DFT results

## the gas-phase dissociative electron attachment e⁻ + RuBr2 → RuBr + Br⁻
r²SCAN-D4//ωB97X-D3(BJ) results
remark: not checked against measurements
thermochemical threshold energy at 0 K: 0.29 eV